First-principles data

crystal & symmetry & case & functional & remark & result \\
\hline
AlIr & Pm$\bar{3}$m, No. 221 & unsupported Ø 2.44 nm nanowire with [100] axial orientation, made, 104 atoms/cell, cell formula Al$_{52}$Ir$_{52}$, 300 K, I ∥ wire axis & DFT (r2SCAN) & not checked against measurements & ballistic Landauer conductance 30.3 G₀; ballistic conductance per unit cross-sectional area 0.504 ×10¹⁵ S/m²; ballistic conductance per unit area relative to bulk 1.56; bulk-normalized conductivity (CRTA, same τ as bulk) 1.24 \\
TaSi$_2$ (tantalum disilicide) & P6$_2$22, No. 180 & unsupported Ø 0.45 nm nanowire with [10$\bar{1}$0] axial orientation, made, 9 atoms/cell, cell formula Ta$_3$Si$_6$, 300 K, I ∥ wire axis & PBEsol on rescaled r2SCAN geometries & not checked against measurements; partly reconstructed from the ideal cut & ballistic Landauer conductance 2.05 G₀; ballistic conductance per unit cross-sectional area 1.02 ×10¹⁵ S/m²; ballistic conductance per unit area relative to bulk 2.84; bulk-normalized conductivity (CRTA, same τ as bulk) 3.20 \\
TiSi$_2$ (titanium disilicide) & Cmcm, No. 63 & unsupported Ø 1.04 nm nanowire with [100] axial orientation, made, 21 atoms/cell, cell formula Ti$_7$Si$_{14}$, 300 K, I ∥ wire axis & RPBE on rescaled r2SCAN geometries & not checked against measurements & Sharvin conductance at a Fermi-level offset of -0.2 eV 6.67 G₀; Sharvin conductance at a Fermi-level offset of -0.1 eV 7.79 G₀; Sharvin conductance at a Fermi-level offset of +0.1 eV 4.52 G₀; Sharvin conductance at a Fermi-level offset of +0.2 eV 2.09 G₀ \\
Ru$_2$Si & Pnma, No. 62 & unsupported Ø 0.58 nm nanowire with [001] axial orientation, made, 15 atoms/cell, cell formula Ru$_{10}$Si$_5$, 300 K, I ∥ wire axis & PBEsol on rescaled r2SCAN geometries & not checked against measurements; partly reconstructed from the ideal cut; functionals differ widely on its moments & Sharvin conductance at a Fermi-level offset of -0.2 eV 1.04 G₀; Sharvin conductance at a Fermi-level offset of -0.1 eV 1.18 G₀; Sharvin conductance at a Fermi-level offset of +0.1 eV 1.38 G₀; Sharvin conductance at a Fermi-level offset of +0.2 eV 1.15 G₀ \\
Ir & Fm-3m & free-standing 2.04 nm diameter [100] nanowire, 88 atoms per repeat, 300 K, current along the wire & PBEsol on rescaled r2SCAN geometries & not checked against measurements & Sharvin conductance at a Fermi-level offset of -0.2 eV 35.5 G₀; Sharvin conductance at a Fermi-level offset of -0.1 eV 35.2 G₀; Sharvin conductance at a Fermi-level offset of +0.1 eV 32.1 G₀; Sharvin conductance at a Fermi-level offset of +0.2 eV 37.2 G₀ \\
Co & P63/mmc & free-standing 1.19 nm diameter [10-10] nanowire, 46 atoms per repeat, 300 K, current along the wire & DFT-PBEsol & not checked against measurements; a lower magnetic state may have been missed & Sharvin conductance at a Fermi-level offset of -0.2 eV 12.4 G₀; Sharvin conductance at a Fermi-level offset of -0.1 eV 12.4 G₀; Sharvin conductance at a Fermi-level offset of +0.1 eV 12.6 G₀; Sharvin conductance at a Fermi-level offset of +0.2 eV 11.4 G₀ \\